First-principles data

α-cristobalite SiO2(101) with 4.9 single silanols per nm², O atom (in C4H12NO3Si; bonded to O and Si) of the adsorbed product of the step O-SiH2(NHtBu)* + O3 → O-SiH(NHtBu)(OOOH)* (earlier: SiH2(NHtBu)2 binds at O-H and loses NHtBu as tBuNH2), coverage 0.61 per nm² by HSE06 ΔSCF on r²SCAN+rVV10 geometries (remark: its lab check passed, but had no case like this; the product may have lower forms; less sure, as electrons probably drifted into a level that the hole pulls down) → O 1s binding energy (referenced to the vacuum level of the adsorbate-free surface, calibrated to one measured line) 538.91 eV, binding energy offset of the oxygen 1s photoemission peak from the substrate's own peak 0.96 eV
HfO$_{2}$($\bar{1}$11) (monoclinic, fluorinated, F coverage 18.3 nm⁻²), O atom (bonded to H and O, and to Hf of the surface; donating an H bond to F) of intact adsorbed H2O2, adsorbed at a surface density of 0.76 × 10¹⁴ per cm² by r²SCAN ΔSCF on r²SCAN+rVV10 geometries (remark: its lab check passed, but had no case like this; the surface is metastable, as it has a lower form; a bond of the surface opens; less sure, as electrons probably drifted into a level that the hole pulls down) → O 1s binding energy (referenced to the vacuum level of the adsorbate-free surface, calibrated to one measured line) 541.52 eV, binding energy offset of the oxygen 1s photoemission peak from the substrate's own peak 3.68 eV, core-hole screening contribution to the O 1s BE shift relative to the substrate signal 1.42 eV